Simulation summary

When AlGa₄Sb₅ [Cm] (+1.5% uniaxial strain along [0001]) is calculated with DFT (r2SCAN), the energy relative to the unstrained cell is 1.963 meV/atom and the uniaxial stress, positive in tension is 1.483 GPa.